We ran r2SCAN+rVV10 on Tl3Ac2ScSe6 (#12) and found that its computed band gap Eg is 1.49 eV. We ran DFT (r2SCAN) on Ag4Au3Zn (C2/m) and found that its computed band gap Eg is 0.00 eV. When C10H9ClO2 (#2) is calculated with hybrid DFT (HSE06), the computed band gap Eg is 3.50 eV. We ran hybrid DFT (HSE06) on Ba3CdGe2O8 (#164) and found that its computed band gap Eg is 4.85 eV. When NaBaAs (#189) is calculated with hybrid DFT (HSE06), the computed band gap Eg is 1.39 eV. We ran hybrid DFT (HSE06) on Cs8Fe2O7 (#14) and found that its computed band gap Eg is 3.02 eV. We ran hybrid DFT (HSE06) on Zr4AsN3 (#194) and found that its computed band gap Eg is 0.00 eV. We ran hybrid DFT (HSE06) on LiCo(PO4)F (#2) and found that its computed band gap Eg is 2.88 eV. We ran DFT (r2SCAN) on SrRh3Ga2 (#191) and found that its computed band gap Eg is 0.00 eV. We ran hybrid DFT (HSE06) on UO2I (#63) and found that its computed band gap Eg is 1.77 eV. When ZnMnO(PO4) (#15) is calculated with hybrid DFT (HSE06), the computed band gap Eg is 2.77 eV. When AuGeTeO6 (#15) is calculated with hybrid DFT (HSE06), the computed band gap Eg is 2.05 eV. When Ir4AgB3 (#47) is calculated with DFT (r2SCAN), the computed band gap Eg is 0.00 eV. We ran hybrid DFT (HSE06) on TiNb3Se6 (#182) and found that its computed band gap Eg is 0.19 eV. We ran hybrid DFT (HSE06) on indium(I) tetrafluoroborate (#31) and found that its computed band gap Eg is 5.36 eV. When NaInBr3 (#146) is calculated with r2SCAN+rVV10, the computed band gap Eg is 1.99 eV.